Calculated properties

When RbNaTa₂O₆ in Amm2 is calculated with SevenNet-0 (machine-learned potential), the enthalpy of formation is -2.64 eV/atom. We ran PBEsol on PdGa₂Br₄Cl₂ in I4/mmm and found that its density is 4.614 g cm⁻³, its mean nearest-neighbour (NN) spacing is 2.611 angstrom, its length of lattice vector a is 7.066 angstrom, its c-axis lattice parameter is 9.174 angstrom and its mean Ga-site bond distance (CN = 12) is 3.439 angstrom.